| Formula | Space group | System | Method | Cell volume per atom [A^3/atom] |
|---|---|---|---|---|
| Ba4Bi2PN | Amm2 | - | r²SCAN | 36 |
| Ti2Ta2Ru5Ni | P4mm | -2.4% uniaxial strain along [100] | GGA-PBEsol | 14 |
| Pb2Bi2Se5 | P-3m1 | ε_biax = -2% in the (0001) plane | GFN1-xTB (tight binding) | 26 |
| Pb3ZrNb2O9 | Cmmm | ε_biax = +1.6% in the (001) plane | r²SCAN | 14 |
| zinc fluosilicate | P4/mmm | - | rev-vdW-DF2 | 15 |
| Mg3Zn5O8 | P3m1 | +1% uniaxial deformation along [1-100] | GGA-PBEsol | 12 |
| SrPbBiTaO6 | Amm2 | Amm2 ordering, 0% unlike pairs | SevenNet-0 (machine-learned potential) | 17 |
| W4IrNi | R-3m | - | GGA-PBEsol | 17 |